DFT results

## a-In-Zn-O (cation ratio In:Zn = 1:5), O atom (bonded to 1 In and 4 Zn; 3.38 Å from the defect) at an O vacancy (charge +2; the missing O was bonded to 4 Zn; nearest metals Zn at 1.9 Å, Zn at 2.0 Å, Zn at 2.1 Å, Zn at 2.5 Å and Zn at 2.9 Å)
LAK on r2SCAN geometries results
remark: such values missed their lab check; a learned potential made the glass; the sign means little, as η is near 1
¹⁷O QCC (C_Q): -2.31 MHz